| formula | functional | result |
|---|---|---|
| Ag(0.2% Bi) alloy with 80 nm grains separated by Σ5(100) twist boundaries | PBE saddles and defect formation energies, linear in coverage | activation energy for Ag diffusion at the annealed coverage 0.601 eV |
| Ge-doped Ag (1% Ge, grain size d = 200 nm, Σ5(310) GBs) | VASP (PBEsol) with Borisov's relation | activation energy for Ag diffusion at the annealed coverage 0.419 eV; E_seg -0.279 eV |
| Ag(1% Ca) alloy with 200 nm grains separated by Σ5(100) twist boundaries | Our DFT code (PBE) with saddles | activation energy for Ag diffusion at the annealed coverage 0.764 eV; E_seg -0.495 eV |
| Sc-doped Ag (0.8% Sc, grain size d = 25 nm, Σ5(310) GBs) | PBE saddles and defect formation energies, linear in coverage | activation energy for Ag diffusion at the annealed coverage 0.820 eV |
| Ag(0.12% Bi) alloy with 80 nm grains separated by Σ5(100) twist boundaries | PBE saddles and defect formation energies, linear in coverage | activation energy for Ag diffusion at the annealed coverage 0.593 eV |